DFT results

HSE06 on r2SCAN geometries predicts that a Ga atom (bonded to 4 O; 3.23 Å from the defect) at interstitial H (charge -1; as H on metal; nearest metals In at 1.9 Å, In at 2.0 Å, Zn at 2.2 Å, Ga at 3.2 Å and Zn at 3.3 Å) in low-density non-crystalline InGaZnO4 (mass density 5.53 g/cm³) (remark: such values missed their lab check; a learned potential made the glass; usually not the lowest form at this charge) has a nuclear quadrupole coupling constant C_Q of ⁷¹Ga of -10.8 MHz.